r²SCAN+rVV10 gives Ba3Ag2As4 in C2/m a formation energy from the elements of -0.91 eV atom⁻¹.
DFT (r2SCAN) predicts that orthorhombic Ga<sub>3</sub>CuZr<sub>4</sub> in Pmm2 has a width of the hyperbolic frequency range of 0.00 eV and an average interband ε₂ between 800 and 2500 nm of 30.
DFT (r2SCAN) predicts that tetragonal PtPdNiCo in I-4m2 has an imaginary part of the dielectric constant due to interband transitions at 0.5 eV of 80, an imaginary part of the dielectric constant due to interband transitions at 0.75 eV of 37, an imaginary part of the dielectric constant due to interband transitions at 1 eV of 37, an imaginary part of the dielectric constant due to interband transitions at 1.25 eV of 37, an imaginary part of the dielectric constant due to interband transitions at 1.5 eV of 33 and an imaginary part of the dielectric constant due to interband transitions at 2 eV of 30.
DFT (r2SCAN) predicts that monoclinic Mn<sub>8</sub>Zr<sub>3</sub>Si in Cm has a plasma frequency ω<sub>p</sub> of 1.27 eV, a root-mean-square Fermi velocity of 1.31 ×10⁵ m/s, a product of resistivity and mean free path of 46.5 ×10⁻¹⁶ Ω m², a lowest free-carrier plasma energy of 0.83 eV, a maximum plasma energy ħω_p of 1.79 eV and a product of resistivity and electron mean free path along the most favourable axis of 28.1 ×10⁻¹⁶ Ω m².
DFT (r2SCAN) predicts that tetragonal ScMg<sub>3</sub>S<sub>4</sub> in I4/mmm has a Sc 3d partial density of states at the Fermi level per eV per Sc atom of 1.92 and a S 3p partial density of states at the Fermi level per eV per S atom of 0.029.
DFT (r2SCAN) gives hexagonal Hf<sub>2</sub>CAs in P6<sub>3</sub>/mmc a Hf 5d partial density of states at the Fermi level per eV per Hf atom of 0.70, a C 2p partial density of states at the Fermi level per eV per C atom of 0.11, an As 4s partial density of states at the Fermi level per eV per As atom of 0.012 and an As 4p partial density of states at the Fermi level per eV per As atom of 0.24.
DFT (r2SCAN) gives monoclinic CuPt<sub>3</sub>Pd<sub>2</sub> in C2/c a ρλ product along the least favorable axis of 11.8 ×10⁻¹⁶ Ω m².
DFT (r2SCAN) predicts that O3-type NaCrS2 in R-3m has a Cr quadrupolar coupling constant C<sub>Q</sub> (absolute value) of 3.45 MHz, a highest zero-field quadrupole resonance frequency of the Cr nuclei of 1.72 MHz, a V<sub>zz</sub>(S) of -1.60 ×10²¹ V/m², a quadrupole asymmetry parameter for sulfur of 0.00, a S quadrupolar coupling constant C<sub>Q</sub> (absolute value) of 2.68 MHz and a highest zero-field quadrupole resonance frequency of the S nuclei of 1.34 MHz.
r²SCAN+rVV10 predicts that RbNpS2 in P63/mmc has an electron DOS mass m<sub>de</sub> of 0.75 m₀, a conduction-band effective DOS at 300 K of 1.6e+19 per cm³, a CB1–CB2 separation within the CBM spin channel of 0.23 eV, an energy separation to the opposite-spin conduction band minimum of 0.49 eV, a hole effective mass m<sub>h</sub>* of 1.1 m₀ and a valence band DOS mass of 2.1 m₀.
r²SCAN+U shifted to the HSE06 gap gives monoclinic MoUSr<sub>2</sub>O<sub>6</sub> in P2<sub>1</sub>/c a calculated absorption edge offset above E<sub>g</sub> of 0.25 eV, a lowest photon energy with direct absorption coefficient α<sub>dir</sub> ≥ 10 μm⁻¹ of 2.83 eV, a 589 nm absorption coefficient due to k-conserving transitions of 0.00 per μm and an ideal solar conversion efficiency of a 0.5 micron thick PV cell without phonon-assisted absorption of 8.1 %.
DFT (r2SCAN) predicts that tetragonal SnRu<sub>2</sub>Y<sub>5</sub> in I4/mcm has a V<sub>zz</sub>(Ru) of -6.53 ×10²¹ V/m², a quadrupole asymmetry parameter for ruthenium of 0.13, a Ru quadrupolar coupling constant C<sub>Q</sub> (absolute value) of 72.7 MHz, a highest zero-field quadrupole resonance frequency of the Ru nuclei of 21.7 MHz, a V<sub>zz</sub>(Sn) of -0.79 ×10²¹ V/m² and a quadrupole asymmetry parameter for tin of 0.00.
DFT (r2SCAN) predicts that rhombohedral Al<sub>2</sub>Zn<sub>15</sub>Y<sub>2</sub> in R-3m has an optical absorption per unit volume of a small spherical particle in water between 400 and 700 nm of 7.6 μm²/μm³ and an optical absorption per unit volume of a small spherical particle in water between 700 and 1350 nm of 3.3 μm²/μm³.
r²SCAN+U+rVV10 gives Mn3F8·12H2O in P-1 a bulk modulus B<sub>0</sub> of 30 GPa.
r²SCAN+rVV10 predicts that CuC5NH3I4 in P-1 has a closest I–I contact distance of 2.76 Å.
DFT (r2SCAN) predicts that orthorhombic MnMg<sub>3</sub>N<sub>3</sub> in Cmcm has a hole effective mass along c of 0.27 m₀ and a m*<sub>h</sub>,a of 10 m₀.
DFT (r2SCAN) predicts that monoclinic Ni<sub>2</sub>Zr<sub>4</sub>S in C2/m has an elastic constant C<sub>46</sub> of 3.3 GPa.